Calculated properties

Calculations on orthorhombic TaNi3 [Pmmn] (under uniaxial strain of -2.4% in the [010] direction) with PET-OMat-S (machine-learned potential) yield a ΔE vs. the undeformed cell of 7.534 meV per atom and an axial stress under uniaxial loading (tensile positive) of -8.412 GPa.

With CHGNet 0.3.0 (machine-learned potential), we obtain for monoclinic ordered Ga1.5Al0.5O3 [Cm] (under uniaxial strain of +1.5% in the [001] direction) a ΔE vs. the undeformed cell of 1.254 meV per atom and an axial stress under uniaxial loading (tensile positive) of 2.464 GPa.

With SevenNet-0+D3(BJ) (machine-learned potential), we obtain for monoclinic Sc2ZnSiO6 [P21/c] (strained +2.25% in shear between [100] and [010]) a ΔE vs. the undeformed cell of 1.198 meV per atom and a shear stress τ of 1.739 GPa.

Calculations on Cd4HgTe5 [R3m] (+1.6% biaxial strain in the (0001) plane) with revPBE yield a ΔE vs. the undeformed cell of 3.275 meV per atom and a mean biaxial stress (tension positive) of 0.870 GPa.

Calculations on InGaAlAs3 [P3m1] (+0.75% uniaxial strain along [11-20]) with DFT-PBE yield a ΔE vs. the undeformed cell of 0.330 meV per atom and an axial stress under uniaxial loading (tensile positive) of 0.585 GPa.

With EAM (force field), we obtain for orthorhombic FeCo7 [Fmmm] (ε_biax = -1% in the (010) plane) a ΔE vs. the undeformed cell of 0.678 meV per atom and a mean biaxial stress (tension positive) of -1.364 GPa.

With PET-OMat-S (machine-learned potential), we obtain for Ni4AgCuSn2 [R-3m] (+2.25% uniaxial strain along [0001]) a ΔE vs. the undeformed cell of 3.525 meV per atom and an axial stress under uniaxial loading (tensile positive) of 3.390 GPa.

With MACE-MPA-0+D3(BJ) (machine-learned potential), we obtain for BaPbZr2O6 [Amm2] (+4.5% biaxial strain in the (001) plane, other dimensions held) a ΔE vs. the undeformed cell of 59.81 meV per atom and a mean biaxial stress (tension positive) of 12.71 GPa.

With Stillinger-Weber (force field), we obtain for trigonal ordered Hg0.25Zn0.75S [P3m1] (+1.5% (0001) biaxial strain, out-of-plane dimension fixed) a ΔE vs. the undeformed cell of 5.612 meV per atom and a mean biaxial stress (tension positive) of 2.834 GPa.

Calculations on monoclinic Au3InBi [P2/m] (-3% (001) biaxial strain, out-of-plane dimension fixed) with DFT-PBEsol (remark: doubtful) yield a ΔE vs. the undeformed cell of 26.91 meV per atom.

With CHGNet 0.3.0 (machine-learned potential), we obtain for a two-dimensional crystal of In2GaSe2S (uniaxial Δa/a_0 = +1.5%, with a the shortest lattice vector) a ΔE vs. the undeformed cell of 0.371 meV per atom and an in-plane uniaxial stress (+ tensile, − compressive) of 0.178 N/m.

Calculations on orthorhombic ordered Hf0.5Ti0.5NiSn [Pmn21] (ε_biax = +3% in the (100) plane) with PET-MAD-S 1.6 (machine-learned potential) yield a ΔE vs. the undeformed cell of 21.52 meV per atom and a mean biaxial stress (tension positive) of 6.114 GPa.

Calculations on tetragonal FeRuCo3Ni3 [P-4m2] (under uniaxial strain of +1% in the [100] direction) with MACE-MPA-0 (machine-learned potential) yield a ΔE vs. the undeformed cell of 0.611 meV per atom and an axial stress under uniaxial loading (tensile positive) of 1.736 GPa.

With DFT-PBE, we obtain for rock salt CaO (+3% (001) biaxial strain, out-of-plane dimension fixed) a ΔE vs. the undeformed cell of 17.53 meV per atom and a mean biaxial stress (tension positive) of 6.358 GPa.

With SevenNet-l3i5 (machine-learned potential), we obtain for trigonal Mo7CrN8 [P3m1] (ε_biax = +1.2% in the (0001) plane) a ΔE vs. the undeformed cell of 3.769 meV per atom and a mean biaxial stress (tension positive) of 4.945 GPa.

Calculations on hexagonal Co3Zn2O8 [P63mc] (ε_biax = -0.5% in the (0001) plane) with SevenNet-0+D3(BJ) (machine-learned potential) yield a ΔE vs. the undeformed cell of 0.283 meV per atom and a mean biaxial stress (tension positive) of -0.958 GPa.

With DFT-PBE, we obtain for MgCdSe2 [R3m] (+0.5% biaxial strain in the (10-10) plane) a ΔE vs. the undeformed cell of 0.294 meV per atom and a mean biaxial stress (tension positive) of 0.332 GPa.

Calculations on monoclinic ordered W0.6Mo0.4 [C2/m] (ε_biax = +1% in the (010) plane) with EAM (force field) yield a ΔE vs. the undeformed cell of 4.889 meV per atom and a mean biaxial stress (tension positive) of 4.852 GPa.

Calculations on trigonal ordered Hf0.5Ti0.5S2 [P-3m1] (ε_biax = +1% in the (0001) plane) with DFT (LDA) yield a ΔE vs. the undeformed cell of 1.753 meV per atom and a mean biaxial stress (tension positive) of 1.757 GPa.

Calculations on monoclinic ordered Ba0.5Sr0.5TiO3 [Pm] (under uniaxial strain of -1.5% in the [100] direction) with DFT-PBE yield a ΔE vs. the undeformed cell of 0.517 meV per atom and an axial stress under uniaxial loading (tensile positive) of -0.826 GPa.

With CHGNet 0.3.0 (machine-learned potential), we obtain for HfTiSi2 [Pmc21] (-1.2% uniaxial strain along [100]) a ΔE vs. the undeformed cell of 0.362 meV per atom and an axial stress under uniaxial loading (tensile positive) of -0.740 GPa.

With MACE-MPA-0 (machine-learned potential), we obtain for hexagonal W2Mn3Si [P63/mmc] (under uniaxial strain of -3.6% in the [0001] direction, other dimensions fixed) a ΔE vs. the undeformed cell of 21.38 meV per atom and an axial stress under uniaxial loading (tensile positive) of -16.39 GPa.

Calculations on hexagonal YRu3Si2 [P6/mmm] (-3% (0001) biaxial strain, out-of-plane dimension fixed) with PET-OMAD-S (machine-learned potential) yield a ΔE vs. the undeformed cell of 36.66 meV per atom and a mean biaxial stress (tension positive) of -13.48 GPa.

Calculations on rhombohedral CdCu3SnSiO8 [R3m] (-3% (0001) biaxial strain, out-of-plane dimension fixed) with DFT-PBEsol (remark: doubtful) yield a ΔE vs. the undeformed cell of 21.93 meV per atom.

Calculations on rhombohedral In6WO12 [R-3] (ε_biax = -1.5% in the (0001) plane) with MACE-MPA-0 (machine-learned potential) yield a ΔE vs. the undeformed cell of 4.269 meV per atom and a mean biaxial stress (tension positive) of -3.618 GPa.

With PET-OMat-S (machine-learned potential), we obtain for tetragonal ordered In0.25Ga0.25Al0.5N [P-42m] (under uniaxial strain of +2% in the [100] direction) a ΔE vs. the undeformed cell of 2.654 meV per atom and an axial stress under uniaxial loading (tensile positive) of 3.486 GPa.

With DFT-PBEsol, we obtain for MnSiN2 [Pna21] (+3.6% biaxial strain in the (001) plane, other dimensions held) (remark: doubtful) a ΔE vs. the undeformed cell of 31.79 meV per atom.

Calculations on Sr2HfSnO6 [I4/m] (-1% uniaxial strain along [110]) with DFT-r2SCAN yield a ΔE vs. the undeformed cell of 1.103 meV per atom and an axial stress under uniaxial loading (tensile positive) of -2.644 GPa.

Calculations on β-NiAl (under uniaxial strain of +3.6% in the [001] direction) with MACE-MPA-0 (machine-learned potential) yield a ΔE vs. the undeformed cell of 3.458 meV per atom and an axial stress under uniaxial loading (tensile positive) of 2.333 GPa.

Calculations on Ga2AsSb [Pmm2] (+2% biaxial strain in the (001) plane) with DFT-PBE yield a ΔE vs. the undeformed cell of 5.568 meV per atom and a mean biaxial stress (tension positive) of 1.653 GPa.

With MACE-MPA-0 (machine-learned potential), we obtain for CsCl-type ScRu (under uniaxial strain of -3.6% in the [001] direction) a ΔE vs. the undeformed cell of 15.74 meV per atom and an axial stress under uniaxial loading (tensile positive) of -8.433 GPa.

With PET-OMat-S+D3(BJ) (machine-learned potential), we obtain for hexagonal MoSeTe [P63mc] (ε_biax = -1% in the (0001) plane) a ΔE vs. the undeformed cell of 2.605 meV per atom and a mean biaxial stress (tension positive) of -1.938 GPa.